Task: estimate the hybrid DFT (HSE06) result for CMgZn (P4_222).
Answer: strong optical absorption onset E_onset at 10 μm⁻¹ 2.771 eV, optical reflectance for 589 nm light 26.79 %, index of refraction n for 589 nm light 3.129, Im(ñ) at 589 nm 0.217, index of refraction n for 193 nm light 2.426 and Im(ñ) at 193 nm 2.080

Task: estimate the PET-MAD-S 1.6 (machine-learned potential) result for AgHg2InSe4 (Ama2).
Answer: formation energy from the elements -0.4 eV/atom

Task: estimate the DFT-PBEsol result for Pt2ScZn2 (P4/mmm) (remark: without LO-TO splitting).
Answer: maximum zone-center phonon frequency (no LO-TO splitting) 240 cm-1

Q: What does DFT (r2SCAN) give for CTa (P-62m) (on the lattice of TaN)?
A: The calculated E_g is 0.0 eV.

Q: What does DFT (r2SCAN) give for Mg7O8Sn (R-3m)?
A: The effective mass of electrons is 0.63 m₀.

Task: estimate the DFT-PBEsol result for C5MoSi3W (R3m) (-4.5% biaxial strain in the (0001) plane).
Answer: mean atomic volume 11 Å^3/atom

Task: estimate the DFT-PBEsol result for Co8Ti (I4/mmm) (-0.8% uniaxial strain along [001]).
Answer: magnetic moment per atom 1.1 μ_B/atom

Q: What does rev-vdW-DF2 give for CsF5Pb2 (I4/mmm)?
A: The formation energy from the elements is -2.5 eV/atom.

Task: estimate the hybrid DFT (HSE06) result for MgGeAs2 (I-42d).
Answer: calculated minimum direct energy gap 1.541 eV and directionally averaged hole effective mass (harmonic mean) 0.204 m₀

Task: estimate the PBEsol+SOC result for NdTeF (P4/nmm).
Answer: magnetic moment per atom 1.0 μ_B/atom

Task: estimate the hybrid DFT (HSE06) result for MgPb4S2Se3 (R-3m).
Answer: bulk modulus K 56 GPa

Task: estimate the WC result for Co2LaMgSb2 (P-3m1).
Answer: DOS within ~0.2 eV of E_F 0.660 states/eV per atom

Q: What does PET-OMat-S (machine-learned potential) give for Au2GeMnSe4 (I-42m)?
A: The mean atomic volume is 26 Å^3/atom.

Q: What does DFT (r2SCAN) give for Ni4ZnO8 (R-3m)?
A: The magnetic moment per atom is 0.1 μ_B/atom.

Task: estimate the rVV10 result for C2H4N2NiSe4 (P2_1/c).
Answer: formation energy from the elements 0.0 eV/atom

Task: estimate the hybrid DFT (HSE06) result for FeNbO6Sr2 (C2/m) (+1.2% uniaxial strain along [010]) (remark: not the ground state).
Answer: maximum local spin moment 4.184 Bohr magnetons, E(ε) − E(0) 1.334 meV per atom and uniaxial stress (+ tensile, − compressive) 2.872 GPa

Task: estimate the r2SCANh result for ClHoS (Pmmn) (at 8 GPa).
Answer: magnetic moment per atom 1.3 μ_B/atom

Task: estimate the r2SCAN+rVV10 result for ordered SnHgTe0.75Se1.25 (Cmm2).
Answer: mean atomic volume 31 Å^3/atom

Task: estimate the MACE-MPA-0 (machine-learned potential) result for Li7Pt (Fm-3m) (+3% biaxial strain in the (001) plane, other dimensions held).
Answer: E(ε) − E(0) 4.796 meV per atom and average in-plane stress (σ_xx + σ_yy)/2 (tensile > 0) 1.530 GPa

Q: What does hybrid DFT (HSE06) give for TiRh2Al5 (Cm) (+0.8% uniaxial strain along [001])?
A: The DOS within ~0.2 eV of E_F is 0.370 states/eV per atom.

Q: What does DFT-PBEsol give for AgRhRu6 (P2/m)?
A: The mean atomic volume is 14 Å^3/atom.

Task: estimate the DFT-PBEsol result for Ba3SiAlSn2 (Imm2) (on the lattice of Ba3GaAlSn2).
Answer: DOS within ~0.2 eV of E_F 0.529 states/eV per atom, polycrystalline shear modulus in the Voigt-Reuss-Hill approximation 20.46 GPa, E_Hill 50.26 GPa, Poisson's ratio (Voigt–Reuss–Hill average) 0.228, longitudinal sound velocity v_l (polycrystalline) 3.439 km s⁻¹ and aggregate shear-wave velocity V_S 2.041 km s⁻¹

Q: What does DFT (r2SCAN) give for Co3Mn5Nb3Zn (P3m1) (+1.5% uniaxial strain along [0001]) (remark: doubtful)?
A: The magnetic moment per atom is 0.2 μ_B/atom.

Q: What does hybrid DFT (HSE06) give for ordered Mg0.25Cd0.25Hg0.5Te (P3m1)?
A: The calculated minimum direct energy gap is 0.760 eV and the directionally averaged hole effective mass (harmonic mean) is 0.164 m₀.

Q: What does PET-OMat-S (machine-learned potential) give for PdSn2Y (P4/nmm) (remark: without LO-TO splitting)?
A: The maximum zone-center phonon frequency (no LO-TO splitting) is 170 cm-1.

Q: What does SevenNet-l3i5 (machine-learned potential) give for MnAu2Ag6 (P-1) (remark: without LO-TO splitting)?
A: The maximum zone-center phonon frequency (no LO-TO splitting) is 163 cm-1.

In the lab, SnS (Pnma) shows a formation enthalpy of -100 kJ/mol, or -0.518 eV/atom (298 K).
Task: estimate the MS2 result for SnS (Pm-3m).
Answer: formation energy from the elements -0.2 eV/atom

Task: estimate the DFT (r2SCAN) result for BrCa2NiO3 (P4/nmm).
Answer: magnetic moment per atom 0.1 μ_B/atom

Task: estimate the RPA@r2SCAN result for HfMgN2 (I4_1/amd).
Answer: formation energy from the elements -1.6 eV/atom

Q: What does PET-OMat-S (machine-learned potential) give for Pt7V (Fm-3m)?
A: The mean atomic volume is 15 Å^3/atom.

Task: estimate the DFT (LDA) result for BeAl2SiN4 (I-42m) (remark: doubtful).
Answer: directionally averaged hole effective mass (harmonic mean) 0.727 m₀

Q: What does DFT-PBEsol give for Ca4F4STe (Cmmm) (+2.4% uniaxial strain along [010], other dimensions held)?
A: The strong optical absorption onset E_onset at 10 μm⁻¹ is 3.078 eV, the optical reflectance for 589 nm light is 16.98 %, the index of refraction n for 589 nm light is 2.401, the Im(ñ) at 589 nm is 0.000, the index of refraction n for 193 nm light is 1.502 and the Im(ñ) at 193 nm is 1.573.